{"formula": "ZrTiNi2Si2", "sg": "P-4m2", "xc": "GGA-PBEsol", "Voigt–Reuss–Hill shear modulus [GPa]": 92.58, "Young's modulus (Voigt–Reuss–Hill average) [GPa]": 233.7, "C11 [GPa]": 292.1, "C12 [GPa]": 97.05, "C13 [GPa]": 102.3}
{"formula": "monoclinic Ni2Pd", "sg": "C2/m", "xc": "EAM (force field)", "Voigt–Reuss–Hill shear modulus [GPa]": 49.18, "Young's modulus (Voigt–Reuss–Hill average) [GPa]": 132.8, "Hill-averaged Poisson ratio": 0.350, "speed of sound (longitudinal, polycrystalline) [km/s]": 4.623, "polycrystalline shear wave velocity [km/s]": 2.220, "Debye temperature from elastic wave velocities [K]": 320.9}
{"formula": "rhombohedral NbO10SnZr3", "sg": "R3m", "xc": "MACE-MPA-0 (machine-learned potential)", "Voigt–Reuss–Hill shear modulus [GPa]": 73.25, "Young's modulus (Voigt–Reuss–Hill average) [GPa]": 192.2, "C11 [GPa]": 279.0, "C12 [GPa]": 96.64, "C13 [GPa]": 137.8, "C33 [GPa]": 228.4}
{"formula": "orthorhombic YbBr2 (ytterbium(II) bromide)", "sg": "Pnnm", "xc": "MACE-MPA-0 (machine-learned potential)", "remark": "doubtful", "Voigt–Reuss–Hill shear modulus [GPa]": 16.09, "Young's modulus (Voigt–Reuss–Hill average) [GPa]": 40.63, "Hill-averaged Poisson ratio": 0.263, "speed of sound (longitudinal, polycrystalline) [km/s]": 3.019, "polycrystalline shear wave velocity [km/s]": 1.713, "Debye temperature from elastic wave velocities [K]": 175.7}
{"formula": "trigonal Hg4SSe3", "sg": "P3m1", "case": "cell parameters taken from Cd4SSe3", "xc": "GGA-PBEsol", "Voigt–Reuss–Hill shear modulus [GPa]": 12.65, "Young's modulus (Voigt–Reuss–Hill average) [GPa]": 35.48, "C11 [GPa]": 78.23, "C12 [GPa]": 55.51, "C13 [GPa]": 46.64, "C33 [GPa]": 91.00}
{"formula": "monoclinic BaO3Sr2", "sg": "C2/c", "xc": "MACE-MPA-0 (machine-learned potential)", "Voigt–Reuss–Hill shear modulus [GPa]": 47.31, "Young's modulus (Voigt–Reuss–Hill average) [GPa]": 117.9, "highest phonon frequency at q = 0 for the cell used in the calculation [cm^-1]": 391.9, "relative energy vs. Immm ordering [meV per atom]": -0.605, "Hill-averaged Poisson ratio": 0.246, "speed of sound (longitudinal, polycrystalline) [km/s]": 5.165}
{"formula": "trigonal CoIrNi", "sg": "P3m1", "xc": "SevenNet-0 (machine-learned potential)", "Voigt–Reuss–Hill shear modulus [GPa]": 74.41, "Young's modulus (Voigt–Reuss–Hill average) [GPa]": 204.3, "C11 [GPa]": 425.7, "C12 [GPa]": 239.8, "C13 [GPa]": 181.6, "C33 [GPa]": 366.3}
{"formula": "tetragonal GaTa2", "sg": "I4/mmm", "case": "cell parameters taken from Ta2Cd", "xc": "PET-OMat-S (machine-learned potential)", "Voigt–Reuss–Hill shear modulus [GPa]": 56.53, "Young's modulus (Voigt–Reuss–Hill average) [GPa]": 144.2, "C11 [GPa]": 170.5, "C12 [GPa]": 123.6, "C13 [GPa]": 49.70, "C33 [GPa]": 185.9}
{"formula": "tetragonal MnPPd5", "sg": "P4/mmm", "xc": "MACE-MPA-0 (machine-learned potential)", "Voigt–Reuss–Hill shear modulus [GPa]": 58.01, "Young's modulus (Voigt–Reuss–Hill average) [GPa]": 154.3, "C11 [GPa]": 210.0, "C12 [GPa]": 134.7, "C13 [GPa]": 108.4, "C33 [GPa]": 237.5}
{"formula": "cubic Ag3Zr", "sg": "Pm-3m", "xc": "PET-OMat-S (machine-learned potential)", "Voigt–Reuss–Hill shear modulus [GPa]": 14.61, "Young's modulus (Voigt–Reuss–Hill average) [GPa]": 41.61, "C11 [GPa]": 100.8, "C12 [GPa]": 86.39, "C44 [GPa]": 23.41, "Hill-averaged Poisson ratio": 0.424}
{"formula": "rhombohedral F6IrZn", "sg": "R-3", "xc": "r²SCAN", "Voigt–Reuss–Hill shear modulus [GPa]": 24.05, "Young's modulus (Voigt–Reuss–Hill average) [GPa]": 59.74, "C11 [GPa]": 58.94, "C12 [GPa]": 11.42, "C13 [GPa]": 36.61, "C33 [GPa]": 90.97}
{"formula": "trigonal GaGeSbSe", "sg": "P3m1", "xc": "rev-vdW-DF2", "Voigt–Reuss–Hill shear modulus [GPa]": 18.59, "Young's modulus (Voigt–Reuss–Hill average) [GPa]": 46.19, "C11 [GPa]": 83.55, "C12 [GPa]": 19.91, "C13 [GPa]": 20.03, "C33 [GPa]": 25.90}
{"formula": "BaTlO3", "sg": "Pm-3m", "xc": "MACE-MPA-0 (machine-learned potential)", "Voigt–Reuss–Hill shear modulus [GPa]": 33.54, "Young's modulus (Voigt–Reuss–Hill average) [GPa]": 87.73, "C11 [GPa]": 132.0, "C12 [GPa]": 48.23, "C44 [GPa]": 28.90, "Hill-averaged Poisson ratio": 0.308}
{"formula": "Co3PtAl2", "sg": "Cm", "xc": "EAM (force field)", "remark": "doubtful: it relaxed to a cell whose proportions differ from the given one's by over 8%", "Voigt–Reuss–Hill shear modulus [GPa]": 48.05, "Young's modulus (Voigt–Reuss–Hill average) [GPa]": 130.4, "Hill-averaged Poisson ratio": 0.357, "speed of sound (longitudinal, polycrystalline) [km/s]": 4.922, "polycrystalline shear wave velocity [km/s]": 2.322, "Debye temperature from elastic wave velocities [K]": 329.0}
{"formula": "tetragonal Ni8W", "sg": "I4/mmm", "xc": "MEAM (force field)", "Voigt–Reuss–Hill shear modulus [GPa]": 98.56, "Young's modulus (Voigt–Reuss–Hill average) [GPa]": 259.1, "C11 [GPa]": 391.0, "C12 [GPa]": 116.6, "C13 [GPa]": 196.2, "C33 [GPa]": 296.0}
{"formula": "OsNi4", "sg": "Immm", "xc": "PET-OMat-S (machine-learned potential)", "Voigt–Reuss–Hill shear modulus [GPa]": 102.9, "Young's modulus (Voigt–Reuss–Hill average) [GPa]": 268.9, "Hill-averaged Poisson ratio": 0.307, "speed of sound (longitudinal, polycrystalline) [km/s]": 5.496, "polycrystalline shear wave velocity [km/s]": 2.902, "Debye temperature from elastic wave velocities [K]": 427.3}